Simulation summary

Calculations on the reaction CH3* → CH3(g) (desorption of a radical) at a surface Si atom on otherwise H-covered 4H-SiC(11$\bar{2}$0) (H* on an C next to the site, 1.07 nm² cell) with RPBE//r2SCAN+rVV10 (remark: not checked against measurements) yield an energy cost of desorption of 3.15 eV.